DFT results

[r2SCAN meta-GGA] intermetallic Ti2CuSn4 (P4/mbm, #127): formation energy = -0.13 eV/atom
[HSEsol] CdAlSiAs3 (Cc, #9): formation energy = -0.32 eV/atom
[r2SCAN meta-GGA] calcium aluminum antimonide (Ca3Al2Sb4) (Pnnm, #58): formation energy = -0.85 eV/atom
[r2SCAN meta-GGA] hafnium titanium niobium nitride (Hf2TiNbN4) (R-3m, #166): formation energy = -1.71 eV/atom
[r2SCAN meta-GGA] strontium yttrium nitride (Sr2YN2) (P-3m1, #164): formation energy = -1.13 eV/atom
[r2SCAN meta-GGA] LaSb3Te7Se2 (R3m, #160): formation energy = -0.48 eV/atom
[r2SCAN meta-GGA] Rb4Si5O12 (P4_2/n, #86): formation energy = -2.78 eV/atom
[r2SCAN+U] α-PtO2 (P-3m1): formation energy = -0.67 eV/atom; vs experiment: PtO2 (phase not stated): formation enthalpy -134 kJ/mol (298 K)
[DFT (PBEsol)] lithium palladium hydride (Li2Pd2H3) (P4/mmm, #123): formation energy = -0.41 eV/atom
[HSE06 hybrid DFT] HgCd3GeTe6 (P21): formation energy = -0.37 eV/atom
[r2SCAN meta-GGA] niobium carbide (NbC8) (P6/mmm, #191): formation energy = 0.33 eV/atom
[HSE06+D3] MgAs2Br2 (R-3m, #166): formation energy = -0.94 eV/atom
[r2SCAN+rVV10] potassium copper selenide (K2Cu3Se3) (C2/m, #12): formation energy = -0.69 eV/atom
[r2SCAN meta-GGA] SiO2 (P-42_1m, #113): formation energy = -2.99 eV/atom; vs experiment: SiO2 (α quartz, P3121): formation enthalpy -911 kJ/mol (298.15 K)
[r2SCAN+rVV10] ZrSe2S (P2_1/m, #11): formation energy = -1.33 eV/atom
[r2SCAN meta-GGA] cattierite (CoS2): formation energy = -0.46 eV/atom; vs experiment: formation enthalpy -153.1 kJ/mol, or -0.5289 eV/atom (cubic, 298 K)